Relaxed structures from a DFT study of interstitial O near the interface of ZrO2/SiO2 on Si(001)

They can include metastable forms and reference structures, such as a clean host or a free molecule. Learned potentials proposed many of the starting structures, and made any amorphous part.

A periodic cell (H4O131Si122Zr33, charge +1, net moment 1 μB), relaxed in r2SCAN:
290
Lattice="10.8885 0 0 0 10.8885 0 1.0815 -0.3679 38.1182" pbc="T T T"
O 2.857 2.731 0.183
O 8.32 8.113 0.246
Si 4.037 3.855 0.29
Si 9.462 9.269 0.282
Si 1.592 1.732 0.419
Si 2.004 7.037 0.382
Si 4.106 9.381 0.428
Si 7.202 6.966 0.509
Si 7.516 1.797 0.57
Si 9.189 3.579 0.615
Si 2.828 0.048 1.63
Si 0.246 8.141 1.568
Si 8.481 0.021 1.739
Si 5.678 2.776 1.672
Si 3.03 5.457 1.743
Si 8.312 5.377 1.819
Si 5.633 8.191 1.765
Si 0.102 2.759 1.873
Si 4.273 1.372 2.988
Si 9.786 6.788 3.015
Si 1.532 9.528 3.016
Si 1.563 4.15 3.086
Si 4.341 6.8 3.146
Si 7.034 9.568 3.064
Si 9.784 1.292 3.213
Si 6.928 4.097 3.178
Si 5.629 0.023 4.41
Si 2.931 2.729 4.404
Si 2.911 8.185 4.416
Si 8.404 8.16 4.396
Si 8.349 2.701 4.471
Si 0.213 5.481 4.468
Si 0.256 10.83 4.519
Si 5.643 5.46 4.559
Si 1.606 1.364 5.812
Si 6.982 1.354 5.809
Si 4.253 4.072 5.827
Si 9.733 4.085 5.803
Si 1.568 6.837 5.808
Si 7.056 6.828 5.827
Si 4.286 9.537 5.788
Si 9.735 9.49 5.82
Si 2.95 0.009 7.195
Si 8.361 -0.015 7.151
Si 0.213 2.719 7.167
Si 5.641 2.722 7.175
Si 8.389 5.442 7.199
Si 2.908 5.459 7.169
Si 5.66 8.181 7.172
Si 11.09 8.151 7.198
Si 9.714 1.353 8.508
Si 1.557 4.106 8.527
Si 7 4.076 8.538
Si 4.294 6.795 8.522
Si 1.566 9.52 8.532
Si 7.026 9.531 8.539
Si 4.314 1.371 8.553
Si 9.741 6.797 8.57
Si 5.692 0.015 9.907
Si 11.051 -0.028 9.873
Si 8.356 2.704 9.901
Si 2.954 2.774 9.875
Si 5.642 5.435 9.912
Si 11.092 5.434 9.933
Si 2.942 8.16 9.892
Si 8.361 8.156 9.926
Si 1.562 1.374 11.111
Si 4.349 9.512 11.217
Si 7.027 1.355 11.319
Si 4.302 4.095 11.319
Si 9.688 4.079 11.259
Si 1.579 6.807 11.265
Si 6.99 6.79 11.28
Si 9.701 9.52 11.302
Si 2.956 0.054 12.432
Si 11.092 2.663 12.503
Si 11.099 8.158 12.633
Si 8.33 -0.044 12.727
Si 5.67 2.718 12.699
Si 8.329 5.433 12.667
Si 2.946 5.498 12.672
Si 5.667 8.17 12.67
Si 1.531 4.043 13.836
Si 1.661 9.593 13.79
Si 4.274 1.277 13.938
Si 9.808 1.304 13.945
Si 9.731 6.81 14.002
Si 6.979 4.08 14.116
Si 4.237 6.916 14.09
Si 6.978 9.492 14.17
Si 2.67 2.482 15.134
Si 0.568 0.179 15.226
Si 8.717 2.893 15.237
Si 10.902 5.171 15.193
Si 3.259 8.759 15.282
Si 5.08 10.394 15.286
Si 5.83 5.778 15.381
Si 8.212 7.89 15.484
O 1.589 1.376 15.662
O 9.75 4.088 15.696
O 7.061 6.774 15.764
H 0.769 5.797 16.297
O 3.263 3.202 16.463
O 8.315 2.014 16.564
O 11.192 10.235 16.609
H 5.373 -0.041 16.675
O 2.458 8.619 16.731
O 5.113 5.514 16.828
O 8.81 8.248 16.971
O 6.46 3.461 17.5
Si 1.242 9.313 17.588
O 11.348 3.768 17.839
O 9.703 5.979 17.945
Si 7.746 2.608 17.962
Si 2.921 3.26 18.044
Si 5.496 4.597 18.1
Si 9.646 7.581 18.21
O 11.148 8.187 18.206
O 1.709 4.333 18.379
O 2.714 1.773 18.574
O 8.886 3.539 18.619
Si 10.124 4.574 18.642
O 4.163 3.984 18.762
O 1.912 10.181 18.772
O 7.223 1.509 18.993
O 6.28 5.37 19.273
Si 2.06 0.694 19.581
O 8.921 7.837 19.654
O 0.585 1.258 19.95
O 6.629 10.088 20.047
O 10.583 4.857 20.144
Si 7.47 0.581 20.295
O 9.087 0.377 20.392
O 2.944 0.536 20.915
Si 6.439 5.18 20.875
Si 10.364 1.07 21.09
Si 9.195 8.066 21.246
O 7.847 4.586 21.351
Zr 5.957 8.827 21.398
O 5.293 4.186 21.466
O 6.345 6.692 21.476
O 10.403 9.014 21.523
O 7.053 1.23 21.702
O 3.254 5.771 21.729
O 10.058 2.472 21.907
Zr 9.798 4.52 21.888
O 4.092 8.258 21.945
O 9.369 6.666 22.102
O 7.863 8.626 22.095
O 2.889 3.146 22.203
Si 3.911 4.383 22.246
O 1.509 7.666 22.243
O 10.948 0.298 22.398
Si 2.989 7.186 22.453
O 5.289 10.358 22.65
Zr 3.195 1.029 22.83
O 11.359 4.868 23.197
Zr 11.543 9.238 23.173
Zr 7.609 6.639 23.345
O 2.537 9.969 23.369
Zr 6.586 0.872 23.619
O 4.916 2 23.693
O 1.614 1.81 23.79
O 3.878 4.611 23.901
O 6.489 5.041 23.918
Zr 10.433 1.547 24.042
O 8.902 4.885 23.998
O 5.882 7.644 24.045
O 8.419 2.011 24.062
O 3.33 7.213 24.122
Zr 1.88 3.829 24.225
Zr 4.412 9.218 24.218
Zr 10.439 6.037 24.836
O 8.71 7.452 24.848
O 11.456 7.851 24.769
O 10.647 10.617 24.834
O 6.244 10.151 24.959
Zr 7.541 3.64 25.116
Zr 5.043 5.968 25.069
O 3.728 0.33 25.159
O 11.002 3.117 25.319
O 6.611 1.686 25.645
O 1.393 5.479 25.574
Zr 4.563 2.229 25.845
O 2.727 3.036 25.979
O 5.611 4.037 26.031
Zr 2.142 7.322 26.125
O 3.733 8.763 26.135
O 6.692 6.304 26.435
O 3.771 6.033 26.625
O 8.601 9.777 26.608
O 9.783 6.017 26.711
Zr 6.801 -0.221 26.857
Zr 8.296 7.606 26.87
Zr 10.518 10.426 26.906
O 1.48 0.807 26.991
O 8.011 3.765 27.029
O 1.294 9.142 26.998
Zr 3.038 10.478 27.018
O 9.932 1.484 27.125
Zr 0.94 2.758 27.232
O 4.733 0.876 27.463
O 6.49 8.836 27.694
Zr 6.502 4.918 28.001
O 9.984 7.977 28.13
O 1.881 6.869 28.187
O 7.288 1.13 28.319
O 10.402 3.947 28.328
O 2.262 3.762 28.442
Zr 8.906 2.496 28.543
O 4.916 3.645 28.554
Zr 3.359 5.478 28.626
O 8.023 6.204 28.673
Zr 9.96 5.896 28.889
O 5.212 6.388 28.993
O 2.819 9.674 28.999
O 10.621 10.362 29.022
Zr 0.848 8.539 29.125
Zr 5.617 1.869 29.355
O 0.868 1.898 29.523
Zr 5.788 8.328 29.545
O 7.304 3.472 29.555
O 5.418 10.503 29.831
O 3.72 1.509 30.029
O 11.048 6.991 30.282
Zr 2.336 2.969 30.36
O 9.236 1.869 30.459
O 2.867 5.118 30.523
O 7.401 8.215 30.56
Zr 3.595 10.359 30.68
Zr 10.886 0.503 30.763
O 9.553 4.665 30.922
O 0.974 9.398 31.047
O 4.438 8.484 31.085
O 5.849 2.503 31.421
Zr 7.922 3.257 31.573
O 1.951 0.905 31.789
O 1.054 3.699 31.863
Si 7.705 8.428 32.132
O 3.521 3.402 32.237
Si 10.58 4.526 32.151
O 7.074 4.96 32.259
Zr 11.169 7.919 32.325
O 2.418 7.236 32.449
O 9.171 7.887 32.417
O 9.872 0.077 32.473
O 7.437 9.976 32.503
Zr 2.525 5.2 32.643
Si 4.837 2.612 32.694
O 7.817 1.727 32.84
O 11.225 5.851 32.801
O 3.188 9.863 32.895
O 6.512 7.607 32.962
Si 8.399 0.255 33.114
O 4.26 1.14 33.093
Si 2.744 0.506 33.171
O 4.736 5.954 33.171
Zr 4.078 7.989 33.169
O 9.77 3.623 33.275
Si 6.382 5.956 33.29
O 5.444 3.326 34.036
O 11.206 8.738 34.149
O 1.921 0.804 34.498
O 2.408 5.212 34.617
O 8.259 0.071 34.742
O 7.195 5.84 34.705
Si 9.987 3.456 34.922
O 3.404 7.624 35.035
O 11.509 2.901 35.286
O 8.798 2.521 35.464
O 3.488 2.554 35.539
O 9.643 4.923 35.503
O 9.254 7.479 35.458
Si 1.956 1.971 35.628
Si 5.115 2.805 35.557
Si 2.425 6.46 35.64
Si 10.751 8.148 35.568
Si 7.816 1.254 35.745
O 6.203 1.583 35.723
Si 8.488 6.066 35.668
O 11.815 6.995 35.962
O 5.438 3.808 36.815
O 10.796 9.233 36.816
O 1.865 1.271 37.097
O 2.86 5.876 37.105
O 7.86 5.999 37.173
O 8.156 0.783 37.251
H 5.837 9.583 37.336
H 10.768 3.649 37.416
O 4.105 7.875 38.087

A periodic cell (H4O131Si122Zr33, charge -1, net moment 1 μB), relaxed in r2SCAN:
290
Lattice="10.8885 0 0 0 10.8885 0 1.0815 -0.3679 38.1182" pbc="T T T"
O 2.878 2.721 0.162
O 8.337 8.106 0.22
Si 4.057 3.847 0.301
Si 9.48 9.263 0.288
Si 1.615 1.725 0.435
Si 2.021 7.036 0.398
Si 4.122 9.375 0.442
Si 7.219 6.965 0.518
Si 7.532 1.79 0.586
Si 9.204 3.57 0.627
Si 2.846 0.043 1.636
Si 0.262 8.139 1.566
Si 8.503 0.012 1.738
Si 5.696 2.772 1.672
Si 3.051 5.452 1.74
Si 8.328 5.377 1.817
Si 5.653 8.186 1.769
Si 0.124 2.754 1.876
Si 4.292 1.369 2.999
Si 9.804 6.786 3.022
Si 1.55 9.522 3.024
Si 1.584 4.148 3.094
Si 7.054 9.565 3.073
Si 9.805 1.285 3.218
Si 6.948 4.094 3.181
Si 4.361 6.793 3.154
Si 5.649 0.019 4.411
Si 2.949 2.729 4.404
Si 2.931 8.18 4.413
Si 8.423 8.158 4.397
Si 8.37 2.697 4.465
Si 0.236 5.481 4.465
Si 0.276 10.827 4.521
Si 5.665 5.456 4.56
Si 1.627 1.362 5.818
Si 7.001 1.356 5.811
Si 4.272 4.071 5.833
Si 9.757 4.079 5.8
Si 1.588 6.837 5.813
Si 7.076 6.826 5.833
Si 4.303 9.533 5.792
Si 9.754 9.489 5.827
Si 8.38 -0.01 7.146
Si 2.97 0.007 7.192
Si 0.235 2.718 7.165
Si 5.655 2.718 7.174
Si 8.415 5.437 7.187
Si 2.931 5.463 7.167
Si 0.224 8.15 7.199
Si 5.678 8.18 7.169
Si 9.736 1.351 8.514
Si 1.585 4.106 8.526
Si 7.024 4.072 8.528
Si 4.311 6.8 8.533
Si 1.588 9.522 8.538
Si 7.042 9.539 8.534
Si 4.331 1.365 8.564
Si 9.761 6.792 8.568
Si 5.707 0.008 9.912
Si 11.075 -0.028 9.876
Si 8.367 2.697 9.892
Si 2.972 2.773 9.881
Si 5.678 5.436 9.895
Si 11.118 5.43 9.919
Si 2.965 8.173 9.902
Si 8.382 8.167 9.903
Si 1.567 1.383 11.131
Si 9.709 4.072 11.236
Si 7.047 1.341 11.325
Si 4.354 4.09 11.308
Si 1.596 6.81 11.261
Si 7.005 6.818 11.259
Si 4.367 9.522 11.255
Si 9.718 9.519 11.301
Si 2.98 0.088 12.455
Si 11.052 2.645 12.515
Si 3.001 5.506 12.626
Si 8.372 5.467 12.597
Si 11.11 8.159 12.631
Si 8.346 -0.054 12.737
Si 5.704 2.704 12.71
Si 5.691 8.158 12.695
Si 1.581 4.034 13.728
Si 1.659 9.614 13.785
Si 4.296 1.303 14
Si 9.771 1.299 13.98
Si 7.038 4.148 14.025
Si 9.74 6.794 14.001
Si 4.254 6.887 14.113
Si 7.02 9.476 14.2
Si 2.634 2.514 15.13
Si 11.022 5.181 15.104
Si 0.538 0.193 15.224
Si 3.272 8.76 15.254
Si 5.106 10.379 15.294
Si 5.855 5.714 15.395
Si 8.223 7.831 15.522
O 1.577 1.377 15.646
O 10.031 3.973 15.629
Si 8.453 3.547 15.796
O 6.954 6.852 15.789
H 0.916 5.832 16.182
O 3.029 3.331 16.47
O 8.248 2.113 16.575
O 11.2 10.227 16.603
H 5.378 -0.084 16.696
O 2.478 8.614 16.712
O 5.145 5.23 16.765
O 7.843 4.401 17.033
O 8.907 8.056 17.002
Si 1.284 9.336 17.569
Si 7.807 2.885 18.035
Si 2.556 3.393 18.023
O 10.076 5.893 18.044
O 1.033 3.945 18.138
Si 5.269 4.517 18.215
Si 9.794 7.468 18.242
O 6.143 3.174 18.283
O 11.22 8.239 18.272
O 2.674 1.897 18.614
O 3.718 4.292 18.714
Si 10.495 4.479 18.748
O 1.999 10.238 18.705
O 9.28 3.406 18.79
O 7.663 1.513 18.984
O 5.961 5.524 19.304
Si 2.071 0.739 19.539
O 9.021 7.722 19.677
O 11.448 1.205 19.921
O 6.663 10.138 20.025
Si 7.565 0.616 20.268
O 10.819 4.853 20.297
O 9.113 0.203 20.634
Si 6.372 5.195 20.829
O 2.947 0.553 20.885
Si 10.41 1.002 21.116
O 7.83 4.607 21.194
Si 9.223 8.001 21.265
Zr 5.994 8.833 21.314
O 5.302 4.147 21.493
O 6.331 6.669 21.537
O 10.4 8.966 21.617
O 7.046 1.277 21.663
O 3.278 5.752 21.747
Zr 9.752 4.458 21.836
O 10.077 2.402 21.942
O 4.148 8.24 21.996
O 7.861 8.576 22.059
O 2.857 3.141 22.2
O 9.375 6.613 22.152
O 1.555 7.658 22.246
Si 3.911 4.35 22.25
O 11.128 0.289 22.399
Si 3.03 7.168 22.465
O 5.366 10.309 22.616
Zr 3.162 1.016 22.795
O 11.313 4.805 23.212
Zr 0.7 9.221 23.188
Zr 7.583 6.597 23.342
O 2.596 9.951 23.372
Zr 6.598 0.876 23.55
O 4.892 1.957 23.656
O 1.647 1.806 23.846
O 3.88 4.564 23.915
O 6.475 4.99 23.934
Zr 10.459 1.538 24.024
O 8.874 4.855 24
O 8.438 1.99 24.07
O 3.347 7.175 24.136
O 5.899 7.594 24.128
Zr 1.871 3.827 24.227
Zr 4.463 9.186 24.196
Zr 10.43 6.026 24.79
O 8.709 7.435 24.841
O 11.465 7.838 24.775
O 10.653 10.604 24.83
O 6.267 10.145 24.933
Zr 7.548 3.613 25.133
Zr 5.042 5.926 25.09
O 3.747 0.305 25.184
O 11 3.079 25.34
O 6.602 1.679 25.614
O 1.382 5.469 25.556
Zr 4.552 2.204 25.802
O 2.729 3.031 26.002
O 5.613 4.009 26.074
Zr 2.146 7.303 26.121
O 3.74 8.74 26.123
O 6.701 6.276 26.457
O 3.764 6.007 26.641
O 8.613 9.759 26.602
O 9.784 5.999 26.686
Zr 6.82 -0.222 26.819
Zr 8.307 7.581 26.85
Zr 10.533 10.4 26.897
O 1.494 0.778 27.001
O 8.018 3.742 27.048
O 1.312 9.123 27.001
Zr 3.065 10.456 27.011
O 9.943 1.451 27.148
Zr 0.956 2.729 27.234
O 4.74 0.891 27.466
O 6.481 8.85 27.683
Zr 6.513 4.903 28.023
O 10.003 7.963 28.108
O 1.872 6.841 28.188
O 7.29 1.121 28.306
O 10.413 3.926 28.326
Zr 8.916 2.477 28.543
O 2.262 3.755 28.457
O 4.914 3.669 28.619
Zr 3.372 5.464 28.638
O 8.048 6.18 28.68
Zr 9.986 5.883 28.861
O 5.22 6.397 28.998
O 2.845 9.64 29.003
O 10.635 10.338 29.027
Zr 0.863 8.522 29.122
Zr 5.62 1.853 29.351
O 0.882 1.879 29.535
Zr 5.792 8.338 29.534
O 7.314 3.448 29.565
O 5.422 10.505 29.844
O 3.722 1.494 30.033
O 11.048 6.982 30.277
Zr 2.349 2.96 30.364
O 9.246 1.843 30.462
O 2.865 5.116 30.536
O 7.407 8.22 30.549
Zr 3.594 10.348 30.686
Zr 10.896 0.484 30.762
O 9.568 4.636 30.927
O 1 9.382 31.048
O 4.454 8.481 31.093
O 5.862 2.478 31.428
Zr 7.935 3.237 31.574
O 1.961 0.887 31.798
O 1.069 3.677 31.876
Si 7.717 8.416 32.121
O 3.541 3.392 32.237
Si 10.593 4.505 32.156
O 7.086 4.941 32.259
Zr 11.182 7.903 32.323
O 9.182 7.874 32.402
O 9.886 0.056 32.477
O 2.432 7.222 32.451
O 7.451 9.96 32.51
Si 4.852 2.596 32.7
Zr 2.538 5.185 32.652
O 7.836 1.709 32.842
O 11.238 5.835 32.797
O 3.199 9.848 32.906
O 6.529 7.59 32.952
Si 8.415 0.237 33.122
O 4.268 1.126 33.099
Si 2.753 0.491 33.181
O 4.753 5.941 33.174
Zr 4.092 7.975 33.17
O 9.786 3.608 33.284
Si 6.399 5.941 33.291
O 5.458 3.31 34.041
O 11.212 8.724 34.144
O 1.931 0.791 34.507
O 2.426 5.206 34.624
O 8.273 0.058 34.748
O 7.212 5.829 34.703
Si 10.002 3.444 34.934
O 3.419 7.615 35.033
O 11.524 2.889 35.289
O 9.267 7.468 35.447
O 3.502 2.543 35.532
O 8.808 2.508 35.462
O 9.655 4.913 35.507
Si 1.971 1.957 35.642
Si 5.13 2.794 35.567
Si 10.762 8.141 35.571
O 6.216 1.568 35.722
Si 8.5 6.058 35.677
Si 2.442 6.453 35.651
Si 7.83 1.24 35.757
O 11.827 6.984 35.951
O 5.457 3.799 36.815
O 10.813 9.226 36.811
O 1.885 1.258 37.105
O 2.875 5.876 37.111
O 7.87 5.996 37.175
O 8.175 0.775 37.258
H 5.853 9.577 37.349
H 10.774 3.625 37.418
O 4.123 7.87 38.081

A periodic cell (H4O131Si122Zr33), relaxed in r2SCAN:
290
Lattice="10.8885 0 0 0 10.8885 0 1.0815 -0.3679 38.1182" pbc="T T T"
O 2.871 2.733 0.177
O 8.329 8.119 0.234
Si 4.053 3.855 0.295
Si 9.476 9.271 0.282
Si 1.607 1.734 0.43
Si 2.016 7.043 0.39
Si 4.116 9.386 0.436
Si 7.213 6.972 0.51
Si 7.529 1.798 0.578
Si 9.2 3.58 0.622
Si 2.84 0.053 1.631
Si 0.256 8.146 1.56
Si 8.499 0.023 1.734
Si 5.692 2.78 1.667
Si 3.047 5.461 1.736
Si 8.322 5.385 1.813
Si 5.646 8.195 1.763
Si 0.117 2.763 1.873
Si 4.286 1.379 2.992
Si 9.797 6.795 3.016
Si 1.542 9.531 3.016
Si 1.578 4.158 3.087
Si 4.354 6.804 3.148
Si 7.047 9.575 3.065
Si 9.796 1.296 3.215
Si 6.94 4.104 3.175
Si 5.641 0.028 4.404
Si 2.943 2.739 4.396
Si 2.922 8.19 4.406
Si 8.415 8.167 4.389
Si 8.36 2.708 4.461
Si 0.229 5.49 4.459
Si 0.269 10.836 4.515
Si 5.657 5.466 4.553
Si 1.619 1.373 5.809
Si 6.99 1.366 5.804
Si 4.264 4.082 5.826
Si 9.747 4.093 5.794
Si 1.579 6.847 5.806
Si 7.067 6.836 5.825
Si 4.295 9.543 5.783
Si 9.745 9.498 5.819
Si 8.369 -0.001 7.137
Si 2.962 0.018 7.184
Si 0.225 2.728 7.156
Si 5.646 2.729 7.17
Si 2.923 5.475 7.159
Si 8.406 5.45 7.184
Si 0.214 8.16 7.193
Si 5.667 8.188 7.161
Si 9.725 1.36 8.502
Si 1.572 4.119 8.514
Si 7.015 4.085 8.522
Si 4.302 6.811 8.526
Si 1.582 9.53 8.529
Si 7.028 9.551 8.524
Si 4.319 1.375 8.557
Si 9.751 6.809 8.567
Si 5.692 0.014 9.906
Si 11.063 -0.017 9.867
Si 8.359 2.704 9.883
Si 2.956 2.789 9.869
Si 5.669 5.447 9.889
Si 11.11 5.444 9.914
Si 2.955 8.183 9.9
Si 8.363 8.184 9.902
Si 1.57 1.375 11.117
Si 9.696 4.084 11.223
Si 7.032 1.353 11.311
Si 4.34 4.099 11.293
Si 1.588 6.82 11.258
Si 6.995 6.828 11.255
Si 4.361 9.525 11.254
Si 9.72 9.53 11.297
Si 2.973 0.093 12.463
Si 11.066 2.676 12.507
Si 2.997 5.514 12.622
Si 8.362 5.476 12.593
Si 11.089 8.156 12.635
Si 8.301 -0.056 12.748
Si 5.678 2.705 12.695
Si 5.686 8.166 12.701
Si 1.597 4.039 13.739
Si 1.64 9.613 13.771
Si 9.858 1.215 13.906
Si 4.292 1.303 14.007
Si 7.014 4.146 13.989
Si 9.73 6.788 14.007
Si 4.244 6.896 14.107
Si 7.008 9.467 14.229
Si 2.646 2.52 15.147
Si 11.003 5.16 15.097
Si 0.559 0.191 15.286
Si 3.261 8.771 15.277
Si 5.101 10.392 15.316
Si 5.85 5.71 15.421
O 10.001 3.92 15.53
Si 8.229 7.822 15.541
O 1.587 1.379 15.665
Si 8.421 3.556 15.783
O 6.953 6.846 15.783
H 0.874 5.776 16.207
O 8.22 2.107 16.52
O 3.037 3.336 16.48
O 11.209 10.21 16.632
H 5.371 -0.066 16.716
O 2.473 8.603 16.723
O 5.138 5.226 16.778
O 7.838 4.412 17.01
O 8.916 8.039 17.01
Si 1.289 9.312 17.613
Si 7.804 2.847 18.021
Si 2.556 3.376 18.038
O 10.068 5.865 18.041
O 1.032 3.928 18.128
O 6.144 3.153 18.239
Si 5.271 4.498 18.231
Si 9.792 7.438 18.262
O 11.224 8.205 18.279
O 2.673 1.871 18.599
O 9.284 3.364 18.727
O 3.722 4.27 18.727
O 2.006 10.22 18.729
Si 10.489 4.448 18.751
O 7.652 1.474 18.949
O 5.978 5.494 19.308
Si 2.083 0.729 19.563
O 9.015 7.704 19.681
O 0.572 1.198 19.931
O 6.671 10.115 20.014
Si 7.569 0.594 20.258
O 10.801 4.808 20.295
O 9.125 0.2 20.602
Si 6.395 5.18 20.841
O 2.969 0.55 20.894
Si 10.412 0.993 21.121
O 7.85 4.571 21.169
Si 9.229 7.993 21.272
Zr 6.004 8.825 21.328
O 5.317 4.138 21.499
O 6.365 6.659 21.533
O 7.057 1.262 21.649
O 10.42 8.949 21.594
O 3.294 5.741 21.746
O 10.08 2.393 21.941
Zr 9.754 4.446 21.869
O 4.159 8.228 21.98
O 9.374 6.602 22.149
O 7.878 8.58 22.069
O 2.874 3.131 22.204
O 1.567 7.646 22.24
Si 3.926 4.342 22.258
O 11.113 0.272 22.404
Si 3.042 7.159 22.463
O 5.371 10.307 22.616
Zr 3.18 1.011 22.816
O 11.328 4.804 23.216
Zr 0.709 9.206 23.185
Zr 7.597 6.609 23.365
O 2.601 9.939 23.365
Zr 6.612 0.873 23.55
O 4.91 1.957 23.657
O 1.65 1.797 23.84
O 3.89 4.559 23.92
O 6.488 4.994 23.93
Zr 10.466 1.524 24.037
O 8.885 4.854 24.002
O 8.446 1.987 24.063
O 3.361 7.172 24.132
O 5.909 7.6 24.123
Zr 1.88 3.82 24.233
Zr 4.468 9.186 24.2
Zr 10.444 6.016 24.808
O 11.48 7.826 24.772
O 10.663 10.591 24.834
O 8.73 7.437 24.852
O 6.273 10.147 24.931
Zr 7.554 3.609 25.136
Zr 5.052 5.924 25.09
O 3.75 0.306 25.169
O 11.009 3.075 25.34
O 6.615 1.675 25.614
O 1.397 5.46 25.565
Zr 4.565 2.202 25.808
O 2.738 3.02 26.002
O 5.622 4.007 26.067
Zr 2.159 7.299 26.125
O 3.75 8.74 26.122
O 6.714 6.272 26.453
O 3.778 6.007 26.641
O 8.618 9.756 26.604
O 9.796 5.992 26.697
Zr 6.826 -0.227 26.823
Zr 8.316 7.582 26.863
Zr 10.539 10.395 26.903
O 1.498 0.775 26.999
O 8.026 3.739 27.048
O 1.319 9.118 26.999
Zr 3.068 10.455 27.009
O 9.948 1.447 27.143
Zr 0.962 2.726 27.239
O 4.746 0.882 27.46
O 6.492 8.841 27.683
Zr 6.522 4.901 28.024
O 10.01 7.961 28.113
O 1.885 6.839 28.189
O 7.296 1.117 28.306
O 10.42 3.921 28.329
Zr 8.922 2.471 28.544
O 2.27 3.75 28.457
O 4.923 3.661 28.611
Zr 3.381 5.459 28.64
O 8.054 6.18 28.683
Zr 9.992 5.876 28.869
O 5.23 6.391 28.999
O 2.851 9.641 28.997
O 10.643 10.335 29.028
Zr 0.873 8.518 29.122
Zr 5.627 1.85 29.352
O 0.888 1.875 29.532
Zr 5.798 8.335 29.535
O 7.321 3.445 29.564
O 5.427 10.5 29.84
O 3.729 1.492 30.033
O 11.058 6.979 30.28
Zr 2.353 2.956 30.365
O 9.253 1.841 30.463
O 2.873 5.113 30.536
O 7.414 8.22 30.549
Zr 3.598 10.345 30.683
Zr 10.903 0.481 30.763
O 9.574 4.638 30.926
O 1.011 9.38 31.047
O 4.457 8.478 31.092
O 5.869 2.475 31.428
Zr 7.941 3.235 31.573
O 1.967 0.888 31.798
O 1.074 3.677 31.876
Si 7.722 8.415 32.122
O 3.545 3.39 32.237
Si 10.599 4.507 32.155
O 7.09 4.938 32.259
Zr 11.188 7.902 32.32
O 9.188 7.872 32.405
O 9.892 0.052 32.477
O 2.437 7.221 32.452
O 7.455 9.958 32.513
Si 4.857 2.595 32.698
Zr 2.544 5.184 32.651
O 7.843 1.709 32.846
O 11.243 5.835 32.799
O 3.205 9.848 32.906
O 6.533 7.588 32.95
Si 8.421 0.236 33.121
O 4.274 1.128 33.105
Si 2.76 0.491 33.181
O 4.755 5.939 33.175
Zr 4.098 7.975 33.167
O 9.789 3.61 33.284
Si 6.402 5.94 33.287
O 5.462 3.312 34.04
O 11.219 8.724 34.144
O 1.936 0.792 34.507
O 2.426 5.205 34.626
O 8.279 0.059 34.75
O 7.215 5.83 34.703
Si 10.004 3.446 34.931
O 3.424 7.615 35.035
O 11.526 2.892 35.292
O 3.504 2.544 35.541
O 8.814 2.51 35.468
O 9.659 4.914 35.511
O 9.271 7.47 35.453
Si 1.972 1.96 35.636
Si 5.132 2.796 35.562
Si 2.444 6.455 35.645
Si 10.767 8.142 35.567
O 6.219 1.571 35.726
Si 8.503 6.059 35.671
Si 7.832 1.243 35.751
O 11.832 6.99 35.961
O 5.456 3.801 36.815
O 10.811 9.23 36.81
O 1.881 1.265 37.105
O 2.877 5.877 37.111
O 7.871 6 37.173
O 8.173 0.778 37.258
H 5.849 9.59 37.346
H 10.781 3.641 37.42
O 4.115 7.882 38.085
